First-principles data

| Compound | Case | Functional | Remark | Result |
|---|---|---|---|---|
| gas-phase dissociative electron attachment e⁻ + ZnMe(NSi2H6) → Zn(NSi2H6) + CH3⁻ | - | B2GP-PLYP-D3(BJ)//ωB97X-D3(BJ) | not checked against measurements | thermochemical threshold energy at 0 K 3.22 eV |
| non-crystalline SiO2 with 4.1 surface OH groups per square nanometer | tetrakis(dimethylamido)hafnium adsorbed on a full inhibitor layer of 2,2,6,6-tetramethyl-3,5-heptanedione (enol) (bound by Hthd + OH* → C11H19O2* + H2O; 1.4 per nm²), less one molecule per cell,, 1.45 nm² cell | HSE06-D3(BJ)//r²SCAN+rVV10 | not checked against measurements; one patch of a glass that a learned potential made; the slab has a lower form | molecular adsorption energy (negative if bound) -1.16 eV |
| aqueous species Pd(NH3)4²⁺ | square planar, singlet | B3LYP-D4/C-PCM with no outer waters | - | N-H bond length of the most positive H 1.025 Å; zero-point energy 413.0 kJ/mol; harmonic wavenumber of the symmetric stretch of the bonds to Pd 477 cm-1; coordination number of Pd 4 |
| non-crystalline Ga-Zn oxide of metal composition Ga:Zn = 1:5 | H atom (neighbours Zn at 1.73 Å (which has 4 O), Zn at 1.79 Å (4 O); nearest O at 2.27 and 2.48 Å) with the most spin in its sphere at interstitial H (charge 0; as H on metal; nearest metals Zn at 1.7 Å, Zn at 1.8 Å, Zn at 2.4 Å, Zn at 2.7 Å and Zn at 3.4 Å) | HSE06 on r²SCAN geometries | a learned potential made the glass; the structure isn't a minimum in HSE06; this form is never the stable one in HSE06 | isotropic ¹H hyperfine coupling 743 MHz; principal ¹H hyperfine value (smallest in size) 740 MHz; principal ¹H hyperfine value (middle in size) 743 MHz; principal ¹H hyperfine value (largest in size) 745 MHz |